Computed values

Crystal & Symmetry & Case & Functional & Remark & ⁵⁹Co nuclear quadrupole coupling constant [MHz] \\
\hline
A-lanthana & - & Co_La, charge +2, spin 3, about Cs symmetry, nucleus: Co with 4 O at 1.79 to 1.84 Å, part of the defect and with the most spin & PBEsol on HSE06 geometries & not checked against measurements; a lower, rearranged state exists; not a gapped ground state in this method & 65.9 \\
monoclinic ZrO2 & P21/c & Co on Zr's site, charge +1, spin 2, about C1 symmetry, nucleus: Co with 6 O at 1.73 to 2.19 Å, part of the defect and with the most spin & r²SCAN on HSE06 geometries & not checked against measurements; a lower, rearranged state exists; the ground state is unsure & 134 \\